DFT results

Pt3Ag2Cu [P-3m1], -2% uniaxial strain along [11-20] by r2SCAN => length of lattice vector a 2.771 angstrom, cell length c 13.82 angstrom, density ρ 15.85 g/cm³, ⟨d_NN⟩ 2.669 angstrom, minimum first-shell distance around Pt 2.625 angstrom, longest Pt–neighbour distance in the first coordination sphere 2.893 angstrom
CuAu₇ [No. 225] by EAM (force field) => volume per atom 16 Å³/atom
ScY₂MgP [No. 123] by SevenNet-0 (machine-learned potential) (remark: without LO-TO splitting) => highest phonon wavenumber at q = 0 (without LO–TO splitting) 418 1/cm
AuLiZr₂ [No. 123] by r2SCAN => electronic DOS in a window of about ±0.2 eV centered on the Fermi energy 1.006 states/eV per atom, ⟨v_F⟩ 3.949 10⁵ m/s